monoclinic (P21/c) Hf0.5Zr0.5O2 with Mg on 3.12% of the cation sites and compensating vacancies on 1.56% of the O sites, clamped to the polar phase's (001) plane at -1% biaxial strain, in its own lowest orientation, one quasi-random Zr16Hf15MgO63 cell by HSE06 on r²SCAN+rVV10 geometries (remark: not checked against measurements) → energy relative to the polar Pca21 film -51.0 meV per formula unit
Cu/TiN(111) (single adatom, 1 ML NH adsorbed at next-layer N sites) by RPBE (remark: the same calculation in r2SCAN+rVV10 missed its lab check on barriers; an idealized termination) → hopping diffusion barrier in the easiest direction 0.540 eV
β-N4Si3, complex of an interstitial oxygen atom and an interstitial oxygen atom, charge -1, spin 1/2, about C1 symmetry, nucleus: N with 3 Si at 1.68 to 1.73 Å, 2.39 Å from the atom with the most spin by HSE06 → principal ¹⁴N hyperfine value (smallest in size) 15.1 MHz, principal ¹⁴N hyperfine value (middle in size) 15.2 MHz, principal ¹⁴N hyperfine value (largest in size) 26.4 MHz, core-polarization part of the isotropic ¹⁴N hyperfine coupling -3.29 MHz
polar orthorhombic (Pca21) ZrO2, (001) film, -2% biaxial strain, homogeneous switching with exchange of the polar and spacer layers by r²SCAN (remark: not checked against measurements) → switching barrier 45.5 meV per formula unit, spontaneous polarization (half the charge switched along c) 59.1 μC/cm²
gaseous SnOCl2, name: dichlorooxotin by binary-encounter-Bethe (BEB) theory on Hartree-Fock orbitals with an ωB97M-V threshold (remark: not checked against measurements) → total electron-impact ionization cross section at 12 eV 0.164 Å², total electron-impact ionization cross section at 15 eV 1.03 Å², total electron-impact ionization cross section at 20 eV 3.59 Å², total electron-impact ionization cross section at 30 eV 7.08 Å², total electron-impact ionization cross section at 50 eV 9.96 Å², total electron-impact ionization cross section at 70 eV 10.6 Å²
the gas-phase dissociation SiMe2(NEtMe) → SiMe(NEtMe) + CH3 by ωB97M-V//ωB97X-D3(BJ) (remark: not checked against measurements) → bond dissociation energy at 0 K 1.95 eV
bare (110) face of tungsten, reaction MoCl5 → MoCl5* (between the inhibitors) at a full inhibitor layer of butylamine (bound by BuNH2 → C4H10N* + ½ H2; 6.1 per nm²), less one molecule per cell,, 1.48 nm² periodic slab model by r²SCAN+rVV10 (remark: not checked against measurements; the top may be a constrained point on the way into the layer) → transition-state energy (relative to the separated reactants) -1.22 eV
cleavage of the Mo–O bond by H2O2 (O–O bond retained) in water for the MoO2(OH)-OMoO2OH cluster model of MoO3, microsolvated by 3 extra waters, 1 mol/L etchant, metal binds the entering ligand first by LC-ωPBE-D3(BJ)/SMD//B3LYP-D4 (remark: this method missed its lab check; includes the metal's uptake of water; the metal may hold too few waters; forms with a further bridge, which can be much lower, were left out) → Gibbs energy of the reactant complex relative to the separated reactants (25 °C) 9.4 kJ/mol, Gibbs energy of the first intermediate relative to the separated reactants (with the bond whole and a new group other than water on the metal, 25 °C) 25.8 kJ/mol, Gibbs energy of the second intermediate relative to the separated reactants (with the bond whole and a new group other than water on the metal, 25 °C) 31.3 kJ/mol, Gibbs energy of the third transition state relative to the separated reactants (Mo-O breaks, 25 °C) 52.4 kJ/mol, Gibbs energy of the product complex relative to the separated reactants (25 °C) 28.3 kJ/mol
layered hexagonal polymorph of AlN (kept unbuckled) containing 4.17% titanium in its cation sublattice and 4.17% carbon in its anion sublattice, relaxed lattice parameters and positions (zero stress), one Al46Ti2C2N46 SQS, no configurational averaging by r²SCAN (remark: not checked against measurements) → energy relative to the wurtzite phase 204.3 meV per formula unit
isolated neutral Ga–Sr diatomic system, lowest-lying state found, central collision (b = 0), energy in the centre-of-mass frame by scalar-relativistic ωB97M-V (remark: not checked against measurements) → distance of closest approach (at 1 eV) 2.393 Å, distance of closest approach (at 3 eV) 2.100 Å, distance of closest approach (at 10 eV) 1.733 Å, distance of closest approach (at 30 eV) 1.401 Å, distance of closest approach (at 100 eV) 1.083 Å, distance of closest approach (at 300 eV) 0.828 Å
amorphous InGaZnO4, O atom (bonded to 1 In and 2 Ga at 1.86 to 2.21 Å), defect-free, quenched sample 8 by HSE06 on r²SCAN geometries (remark: such values missed their lab check; a learned potential made the glass) → quadrupole coupling C_Q of ¹⁷O -3.59 MHz
In-Ga-Zn oxide (amorphous, 10:1:1 metal atomic ratio), O atom (of those within 4 Å) whose 1s level changes most at an O vacancy (charge +2) by HSE06 ΔSCF on r²SCAN geometries (remark: not checked against measurements; a learned potential made the glass; some sites aren't minima in HSE06; some sites include a lasting rearrangement of the glass) → scatter (1σ) of the core-level O 1s binding-energy shift (over 16 sites) 0.36 eV
bare Ru(0001), reaction Hf(NMe2)4 → Hf(NMe2)3* + NMe2* (Hf(NMe2)4 = tetrakis(dimethylamido)hafnium) at a full inhibitor layer of iodoethane (bound by EtI → C2H4* + I* + ½ H2; 2.5 per nm²), less one molecule per cell,, 1.57 nm² cell, gas at 10 Pa by transition-state theory on rev-vdW-DF2//r²SCAN+rVV10 (remark: not checked against measurements; the inhibitors move aside, over an unknown barrier; with estimated vibrations) → log10 of the rate constant of the reaction from the adsorbed state in s⁻¹ (250 °C) 8.3
amorphous Al2O3 surface with an F coverage of 7.2 nm⁻², reaction Al(acac)3* → Al vacancy + Al(acac)3(g) at a top Al atom (originally bonded to 2 O and 2 F), in-plane supercell area: 1.11 nm2 by RPBE//r²SCAN+rVV10 (remark: not checked against measurements; a state may be metastable; crowded by its periodic images; one patch of a glass that a learned potential made; the surface is metastable, as it has a lower form) → desorption energy of the etch product -0.69 eV
C2H5 adlayer on the Mo(110) surface, periodic surface cell of 1.12 square nanometres by r²SCAN+rVV10//rev-vdW-DF2 → mean formation energy per adsorbate (0.9 per nm², against CH4(g) and H2(g)) 0.38 eV, mean formation energy per adsorbate (1.8 per nm², against CH4(g) and H2(g)) 0.40 eV, mean formation energy per adsorbate (2.7 per nm², against CH4(g) and H2(g)) 0.42 eV, mean formation energy per adsorbate (3.6 per nm², against CH4(g) and H2(g)) 0.44 eV, mean formation energy per adsorbate (4.5 per nm², against CH4(g) and H2(g)) 0.56 eV, mean formation energy per adsorbate (5.3 per nm², against CH4(g) and H2(g)) 0.61 eV
In-Ga-Zn oxide (amorphous, 2:1:1 metal atomic ratio), O atom (neighbours Ga at 1.93 Å (which has 4 O), In at 2.16 Å (5 O), In at 2.25 Å (6 O), In at 2.38 Å (4 O); 2.67 Å from the defect) at an O vacancy (charge +1; the missing O was bonded to 3 In and 1 Zn; nearest metals In at 1.4 Å, In at 2.5 Å, In at 2.6 Å, Zn at 2.6 Å and Zn at 3.6 Å) by LAK on r²SCAN geometries (remark: a learned potential made the glass; it may ionize in a larger cell; this form is never the stable one in HSE06) → net s spin on the atom (in its PAW sphere) 0.012 electrons, net p spin on the atom (in its PAW sphere) 0.045 electrons
single Zn atom on unsupported graphene with a six-carbon hole (one ring) functionalized with F, one per rim atom on all 6 rim atoms, at the energy maximum along the penetration reaction coordinate by r²SCAN+rVV10 (remark: the spin state depends on the k-mesh) → Hirshfeld moment of Zn 0.19 μB, net spin moment 0.32 μB
wurtzite InN [P63mc], F on N's site, charge +2, no free-carrier scattering, 1e20 defects/cm³, averaged over directions by PBEsol (partly with r²SCAN force constants) + T-matrix and Boltzmann transport (remark: the same calculation in r2SCAN missed its lab check on dopants that give free carriers; the defect's scattering is probably a little low; the host's gap nearly or wholly closes in this functional) → lattice thermal conductivity at 300 K (with only the defect's force-constant change) 53.5 W/(m K)
C [Fd-3m], Cu on C's site, charge 0, spin 3/2, about Td symmetry, nucleus: Cu with 4 C at 1.79 Å, part of the defect and with the most spin by HSE06 → net spin on the atom (in its Voronoi cell) 0.714 electrons, net s spin on the atom (in its PAW sphere) -0.011 electrons, net p spin on the atom (in its PAW sphere) 0.226 electrons, net d spin on the atom (in its PAW sphere) 0.425 electrons
AlN(0001), with NH2 on three in four of the top Al atoms and NH3 on the rest, carrying the product of N-H* + RuO4 → N-RuO3(OH)*, reaction RuO3(OH)* + H2 → RuHO2(OH)2*, 1.00 nm² periodic slab model by r²SCAN+rVV10 (remark: not checked against measurements; the polar slab has an unscreened field; the reference surface relaxed to a lower form; the surface rearranged as it relaxed) → transition-state energy (relative to the separated reactants) 2.01 eV, largest barrier from a minimum on the path itself 2.08 eV
SZn [F-43m] by r²SCAN → Bader charge of S (on the site beside 4 Zn) -0.94 e, Bader charge of Zn (on the site beside 4 S) 0.94 e
gaseous HfCl3(OH), name: trichloro(hydroxo)hafnium by binary-encounter-Bethe (BEB) theory on Hartree-Fock orbitals with an ωB97M-V threshold (remark: not checked against measurements; Hartree-Fock's electronic state may differ from DFT's) → total electron-impact ionization cross section at 12 eV 0.0359 Å², total electron-impact ionization cross section at 15 eV 1.21 Å², total electron-impact ionization cross section at 20 eV 4.72 Å², total electron-impact ionization cross section at 30 eV 9.33 Å², total electron-impact ionization cross section at 50 eV 13.1 Å², total electron-impact ionization cross section at 70 eV 14.0 Å²
dissociation of W(O)H into WH and O in the gas phase by CCSD(T)//ωB97X-D3(BJ) (remark: not checked against measurements; some of this molecule's thresholds have a large triples correction) → bond dissociation energy at 0 K 7.18 eV
CH2C* on Ni(111) by r²SCAN+rVV10//rev-vdW-DF2 (remark: the same calculation in rev-vdW-DF2 missed its lab check) → formation energy (against CH4(g) and H2(g)) 2.31 eV
aqueous conversion of [BaF(H2O)7]⁺ (distorted dodecahedral, singlet) to [BaF(H2O)6]⁺ (capped trigonal prismatic, singlet), H₂O(l) used to balance the equation by LC-ωPBE-D3(BJ)/SMD//B3LYP-D4 with no outer waters (remark: not checked against measurements) → standard Gibbs energy change at 25 °C 11.6 kJ/mol
non-crystalline SiO2 carrying 4.1 OH per nm² of surface, Si atom (in a molecule with no bond to the surface; bonded to 3 H and N) of intact adsorbed SiH3(NiPr2), adsorption density 0.69 nm⁻² by r²SCAN+rVV10 (remark: one small patch, and a learned potential made the glass; the surface is metastable, as it has a lower form; at best metastable, as a reacted form is lower) → shortest bond length Si-H 1.48 Å, longest bond length Si-H 1.49 Å, bond length Si-N 1.76 Å, height above the adsorbate-free surface's top heavy atom 1.6 Å
In-Ga-Zn oxide (amorphous, 3:1:1 metal atomic ratio), H atom (neighbours Ga at 1.86 Å (which has 4 O), In at 2.29 Å (5 O); nearest O at 2.54 and 2.61 Å) at an O vacancy holding one H (charge +1; as H on metal; the missing O was bonded to 3 In and 1 Ga; nearest metals Ga at 2.0 Å, In at 2.3 Å, In at 2.4 Å, In at 2.5 Å and In at 2.9 Å) by LAK on r²SCAN geometries (remark: such values missed their lab check, which had only other elements; a learned potential made the glass) → quadrupole coupling C_Q of ²H 0.016 MHz, field-gradient asymmetry η 0.34
Cu [Fm-3m], Cu-site P at the energy barrier top for 1/6[11-2] shear on (111) by r²SCAN → Bader charge of P (on the site nearest the fault plane) -0.57 e, distance from P to its nearest atom (on the site nearest the fault plane) 2.459 Å, Bader charge of P (far from the fault) -0.57 e, distance from P to its nearest atom (far from the fault) 2.528 Å, relaxation volume (far from the fault) 1.3 Å³
w-GaN:Sc with Sc at 41.7% of cation sites, (0001) film, biaxial strain ε = +3%, one quasi-random cation arrangement in a Ga28Sc20N48 cell by LDA (remark: not checked against measurements) → longitudinal sound speed along c at open circuit 6.54 km/s
coherent rutile TiO2/SnO2 multilayer with periodic (100) stacking, 1 and 3 cation planes in turn, stress-free, space group P2, the ideal rutile cell's axes, single domain at 0 K and fixed strain by LDA (remark: the same calculation in r2SCAN+rVV10 missed its lab check; undoped rutile TiO2 comes out much too soft) → lowest principal static permittivity 15.0, middle principal static permittivity 18.0, highest principal static permittivity 21.0
pseudomorphic Ta on clean ZrN(100), 3-monolayer film by r²SCAN+rVV10 → work function 3.92 eV, shortest distance from the first layer to substrate N 2.18 Å, Bader charge per atom of the first layer 0.19 e, magnitude of the top layer's Hirshfeld spin moment per atom 0.00 μB, top layer's d-band centre relative to the Fermi level 0.85 eV
Ir_5 on clean TiC(100), lowest-energy 2D structure, lying flat by r²SCAN+rVV10 → shortest Ir-Ir distance within the cluster 2.44 Å, shortest distance to a surface C atom 1.92 Å, net Bader charge on the cluster -1.00 e, net Hirshfeld spin moment on the cluster 1.0 μB, adhesion energy against the free cluster frozen in this shape (positive if bound) 14.57 eV